| Compound | Space group | Method | Calculated band gap [eV] |
|---|---|---|---|
| LaY15O24 | C2, monoclinic | HSE06 hybrid DFT | 5.52 |
| Ca3Sc2(SeO3)6 | R-3c, rhombohedral | HSE06 hybrid DFT | 5.38 |
| La2N2Se | C2/c | HSE06 hybrid DFT | 1.28 |
| Zn(H2PO2)2·H2O | P21/c, monoclinic | HSE06 hybrid DFT | 6.75 |
| TaNbPd | P4/nmm | r2SCAN meta-GGA | 0.00 |
| Tl2AgCuF8 | P-1, triclinic | HSE06 hybrid DFT | 0.00 |
| inverse trirutile Mn2TeO6 | P42/mnm, tetragonal | HSE06 hybrid DFT | 2.51 |
| HfSiTe | P4/nmm, tetragonal | HSE06 hybrid DFT | 0.00 |